Calculated properties

According to vdW-DF, hexagonal AlPd2Y (space group P63/mmc, No. 194) (remark: doubtful: it includes the strain energy of another functional's geometry) has an enthalpy of formation of -0.94 eV/atom.

At the HSE level, tetragonal SnCuRu (space group P4/nmm, No. 129) shows an enthalpy of formation of 0.11 eV/atom.

At the MS2 level, kesterite-type CuLi2PS4 (remark: doubtful: it includes the strain energy of another functional's geometry) shows an enthalpy of formation of -0.77 eV/atom.

According to GGA-PBEsol, monoclinic BiScCs2Te4 (space group P2/m, No. 10) has an enthalpy of formation of -0.93 eV/atom.

At the PET-MAD-S 1.6 (machine-learned potential) level, tetragonal NaSrBa2 (space group P4mm, No. 99) shows an enthalpy of formation of 0.01 eV/atom.

According to SOGGA, tetragonal La2SrS2H4 (space group I4/mmm, No. 139) has an enthalpy of formation of -1.25 eV/atom.

At the r²SCAN level, Mn2AsPSe8 (space group P-1) (remark: doubtful: it includes the strain energy of another functional's geometry) shows an enthalpy of formation of -0.33 eV/atom.

At the MACE-MPA-0 (machine-learned potential) level, ZrNbMoN3 (space group P6322) shows an enthalpy of formation of -0.88 eV/atom.